According to r2SCAN, the (001) facet of Sr2PtIn2 (C2/m) (terminated by In over Sr) has an average surface stress (f_xx + f_yy)/2 (positive in tension) of 0.0 N/m. At the r2SCAN level, the (10-11) surface of PdAuIn2 (P-3m1) (ending in half a plane of Pd over In) shows an average surface stress (f_xx + f_yy)/2 (positive in tension) of 0.4 N/m. At the r2SCAN level, the (110) facet of half-Heusler YPdSb (terminated by YPdSb over YPdSb) shows an average surface stress (f_xx + f_yy)/2 (positive in tension) of 1.1 N/m. At the r2SCAN level, the (10-10) surface of ScTaN2 (P63/mmc) (ending in Ta (out of TaN2) over 2 N (out of TaN2) and 2 Sc) shows an average surface stress (f_xx + f_yy)/2 (positive in tension) of 3.4 N/m. According to r2SCAN, the (101) facet of Ruddlesden-Popper Sr2IrO4 (terminated by O over SrO and Ir) has an average surface stress (f_xx + f_yy)/2 (positive in tension) of 1.3 N/m. According to r2SCAN, the (10-2) facet of YbS2 (P-1) (terminated by 7 S over S) has an average surface stress (f_xx + f_yy)/2 (positive in tension) of 1.6 N/m. At the r2SCAN level, the (10-12) facet of LaAlSi2 (P-3m1) (terminated by Al over LaSi2) shows an average surface stress (f_xx + f_yy)/2 (positive in tension) of 0.8 N/m. According to r2SCAN, the (001) facet of Yb2Zn3Ge3 (C2/m) (terminated by Yb over Zn) has an average surface stress (f_xx + f_yy)/2 (positive in tension) of 1.5 N/m. According to r2SCAN, the (10-10) facet of CaGa2 (P6_3/mmc) (terminated by half a plane of Ca over Ga) has an average surface stress (f_xx + f_yy)/2 (positive in tension) of 1.9 N/m. According to r2SCAN+rVV10, the (11-20) facet of NaLa6OsI12 (R-3) (terminated by I over I) has an average surface stress (f_xx + f_yy)/2 (positive in tension) of 0.0 N/m. At the r2SCAN level, the (100) facet of C15 Laves phase BaRh2 (terminated by half a plane of Ba over 2 Rh) shows an average surface stress (f_xx + f_yy)/2 (positive in tension) of 0.8 N/m. At the r2SCAN level, the (001) facet of NbIrSi (Pnma) (terminated by Nb over Si) shows an average surface stress (f_xx + f_yy)/2 (positive in tension) of 2.9 N/m. According to r2SCAN, the (130) surface of CaLaCuSe2S (Cmcm) (ending in Cu over CaS) has an average surface stress (f_xx + f_yy)/2 (positive in tension) of 0.9 N/m. According to r2SCAN, the (100) facet of Rh5Ge3 (Pbam) (terminated by 2 Rh over Ge) has an average surface stress (f_xx + f_yy)/2 (positive in tension) of 1.4 N/m. According to r2SCAN, the (110) facet of La2Cu2In (P4/mbm) (terminated by half a plane of In over La) has an average surface stress (f_xx + f_yy)/2 (positive in tension) of 0.3 N/m. According to r2SCAN, the (001) facet of BiPd2O4 (P-1) (terminated by half a plane of Pd over BiO) has an average surface stress (f_xx + f_yy)/2 (positive in tension) of 1.2 N/m.